Cd2ZnCl6 (space group P-31m); r²SCAN+D4; formation energy: -1.4 eV per atom
WSeBr (space group F-43m); DFT (r2SCAN); volume: 22 Å³ per atom
KBa4B3N6 (space group R-3m); r²SCAN+U, at the ground state's structure; estimated depth of Eu²⁺'s 5d level below the conduction band: 0.39 eV
SiO2: α-quartz with 2 F and 2 H added, and 1 O removed, in charge state +2, structure 23dc87; PBEsol; energy from the start: -0.99 eV